DFT results

Within r²SCAN+rVV10, β-K2Te2 is found to have a static dielectric constant of 7.
Within PBEsol, TaAu3Te4 in P-43m is found to have a static dielectric constant of 12.
Within r²SCAN+rVV10, Hg2NBr in P63/mmc is found to have a static dielectric constant of 16.
Within r²SCAN+rVV10, RbSbTe2 in R-3m is found to have a static dielectric constant of 47.